First-principles data

Calculations on a Ru atom (bonded to 11 Ru at 2.64 to 2.73 Å and 1 Al at 2.77 Å; bonded to the added Al; 2.0 Å into the electrode from the electrode's outer plane) at Al on Ru's site (in the electrode's outer plane) in a stack of amorphous SiO2 between Ru(0001) electrodes with 1.1 more O per nm² with PBEsol ΔSCF on r²SCAN geometries (remark: atoms' shifts narrowly missed their lab check; one small model of the interface) yield a ΔBE (Ru 3d, same atom, with defect minus without) of -0.29 eV, an initial-state contribution to the Ru 3d core-level shift relative to the same atom without the defect of -0.29 eV and a final-state relaxation contribution to the Ru 3d BE shift vs. the same atom with no defect of 0.00 eV.